Simulation summary

Formula & System & Functional & Remark & Quadrupole coupling C_Q of ¹⁷O [MHz] \\
\hline
low-density a-InGaZnO4 model with ρ = 4.75 g·cm⁻³ & O atom (bonded to 2 In and 1 Ga; 3.24 Å from the defect) at an O vacancy holding one H (charge -1; as H on metal; the missing O was bonded to 2 In and 1 Zn; nearest metals In at 2.1 Å, In at 2.1 Å, Zn at 2.2 Å, Zn at 2.7 Å and Zn at 3.6 Å) & HSE06 on r²SCAN geometries & such values missed their lab check; a learned potential made the glass; metals trap two of the electrons, and in HSE06 such forms are almost never as stable as charge +1 & 6.21 \\